Computed values

Task: estimate the r²SCAN result for ordered SrMgZn0.5Hg1.5Si2 (space group Cm, no. 8) (Cm order with 50% unlike pairs).
Answer: ΔE relative to the Cm ordered structure (39% unlike pairs) 1.679 meV per atom

Q: What does LDA give for ordered GaSe0.75S0.25 (space group Cm, no. 8) (Cm order with 50% unlike pairs) (remark: doubtful: it includes the strain energy of another functional's geometry)?
A: The ΔE relative to the Cm ordered structure (39% unlike pairs) is -2.579 meV per atom.